Simulation summary

Compound, Space group, Case, Theory, Remark, Result
FrAgS, "Cmcm, #63", "(010) surface, 13.7-Å-thick slab", HSE06, -, calculated band gap 2.2 eV
Co4Pd3Ni3, P3m1, "In substituting for Pd (site 1 of 3), 16.7% In", GAM, -, density of states within about 0.4 eV of the Fermi level 1.123 states/eV per atom; spin polarisation near the Fermi level -72.05 %; net spin moment of the cell 20.21 μB; largest spin moment on one atom 2.013 μB
Ag2Cu, "P4/nmm, #129", "Pd(Ag) center (13-fold site), substituted fraction x = 1/16", PBEsol, -, density of states within about 0.4 eV of the Fermi level 0.287 states/eV per atom
Fe6NiGaN2, Fm-3m, "neutral Ni-on-Ga antisite, 40-atom cell, from the pure elements", PET-OMat-S (machine-learned potential), -, formation energy 0.6 eV
ordered Hf0.5Ti0.5Te2, "Imma, #74", -, PET-OMAD-S (machine-learned potential), -, formation energy -0.7 eV/atom
CuAlF6, "R-3, #148", -, PBEsol, -, largest spin moment on one atom 1.098 μB; median energy of the optical transitions 2.107 eV
Ag2RhBr6, "P-31m, #162", "free-standing 2D crystal, layer count 1", r2SCAN+D3(BJ), -, calculated band gap 0.0 eV
NiAlNO, "P4/nmm, #129", -, HSE06, -, density of states within about 0.2 eV of the Fermi level 0.208 states/eV per atom
Y2Fe2In, "P2/m, #10", -, PBEsol, -, density of states within about 0.4 eV of the Fermi level 0.950 states/eV per atom; shear modulus (Hill average) 38.84 GPa; Young's modulus (Hill average) 101.6 GPa; Poisson's ratio (Hill average) 0.307; longitudinal speed of sound in a polycrystal 4.566 km/s; transverse speed of sound in a polycrystal 2.407 km/s
Mn2SnF6, P-31m, "(11-20) surface, 11.1 Å film", HSE06, -, ionization potential 6.5 eV
Y2PtSi3, "P6/mmm, #191", "Co(Pt) center, substituted fraction x = 1/4", r2SCAN+rVV10, -, substitution energy 1.7 eV
Mg2Si, "Fm-3m, #225", "Nb(Mg) center, 6.25% Nb doping", r²SCAN, -, lattice constant a 6.316 Å; mean distance from the doped site to its 4 nearest neighbours 2.670 Å; change in volume per atom -1.020 %
AlS, "Fm-3m, #225", -, vdW-DF-cx, -, density of states within about 0.4 eV of the Fermi level 0.381 states/eV per atom
VW4Sn, "Amm2, #38", -, LDA, doubtful: it includes the strain energy of another functional's geometry, energy of mixing from V5Sn and W5Sn in the Cmmm structure 22.30 meV/atom
Mo6CoAg, "Pm-3, #200", "neutral Ag(Co) center, 32-site supercell", r²SCAN, doubtful, net spin moment of the cell 6.96 μB; largest spin moment on one atom 1.678 μB
NpPd2Ge2, I4/mmm, "(100) surface, 4.1 Å film", r²SCAN, -, density of states within about 0.2 eV of the Fermi level 0.735 states/eV per atom; spin polarisation near the Fermi level 5.42 %; largest spin moment on one atom 3.787 μB